Calculated properties

r²SCAN+rVV10 with HSE06 band edges predicts that P-3m1 CaO2H2(0001) on P21/c LaVO4(010) has a valence-band edge of CaO$_2$H$_2$ above that of LaVO$_4$ of 0.68 eV and a conduction-band edge of CaO$_2$H$_2$ above that of LaVO$_4$ of 1.70 eV.

r²SCAN+rVV10 with dielectric-dependent hybrid r²SCAN band edges predicts that a F-43m SiGe (110)/F-43m CuCl (110) stack (remark: this method missed its lab check) has a valence-band edge of SiGe above that of CuCl of 1.60 eV and a conduction-band edge of SiGe above that of CuCl of -0.43 eV.

r²SCAN+rVV10 with HSE06 band edges gives P6322 BaAl2O4(0001) on R3m InSe(0001) a valence-band edge of BaAl$_2$O$_4$ above that of InSe of -1.16 eV and a conduction-band edge of BaAl$_2$O$_4$ above that of InSe of 3.35 eV.

r²SCAN+rVV10 predicts that Im-3m Ta(110) on I4/mmm Sr2TiO4(001) (remark: this method failed a lab check: work of separation) has a work of separation of 1.77 J m⁻².